Simulation summary

r2SCAN predicts that Co$_2$Mn [#63] has an average imaginary part of the interband relative permittivity (800–2500 nm) of 29.
r2SCAN gives AgCuLa$_2$Si$_2$ [#187] an average imaginary part of the interband relative permittivity (800–2500 nm) of 24.
r2SCAN+rVV10 gives ordered Y$_3$PtTe$_{1.5}$S$_{0.5}$ [#12] an average imaginary part of the interband relative permittivity (800–2500 nm) of 20.
r2SCAN predicts that Sc$_3$Si$_2$ [#127] has an average imaginary part of the interband relative permittivity (800–2500 nm) of 24.
r2SCAN gives IrCa$_2$Si$_3$ [#69] an average imaginary part of the interband relative permittivity (800–2500 nm) of 29.
r2SCAN gives Pd12Cu3Ga [P4/mmm] an average imaginary part of the interband relative permittivity (800–2500 nm) of 43.
r2SCAN predicts that Al$_6$GaCu$_{10}$ [#162] has an average imaginary part of the interband relative permittivity (800–2500 nm) of 34.
r2SCAN gives Al$_2$Rh$_3$Nb [#123] an average imaginary part of the interband relative permittivity (800–2500 nm) of 23.
r2SCAN+rVV10 gives Bi$_3$AgBa$_2$ [#25] an average imaginary part of the interband relative permittivity (800–2500 nm) of 16.
r2SCAN+rVV10 gives ordered YTe$_{0.25}$Se$_{0.75}$ [#221] an average imaginary part of the interband relative permittivity (800–2500 nm) of 2.8.
r2SCAN gives AlCu$_5$Pd$_6$ [#65] an average imaginary part of the interband relative permittivity (800–2500 nm) of 29.
r2SCAN predicts that BiAu$_6$PtBa$_2$ [#12] has an average imaginary part of the interband relative permittivity (800–2500 nm) of 36.